First-principles data

Calculations on an O atom (bonded to 3 Ga; 2.66 Å from the defect) at interstitial H (charge -1; as a hydroxyl; nearest metals Ga at 2.5 Å, Zn at 2.6 Å, Ga at 2.6 Å, In at 2.8 Å and Ga at 3.0 Å) in a-InGaZnO4 (cooling rate 270 K/ps) with HSE06 on r²SCAN geometries (remark: such values missed their lab check; a learned potential made the glass; metals trap two of the electrons, and in HSE06 such forms are almost never as stable as charge +1; includes a lasting rearrangement of the glass) yield a C_Q(¹⁷O) of 5.47 MHz.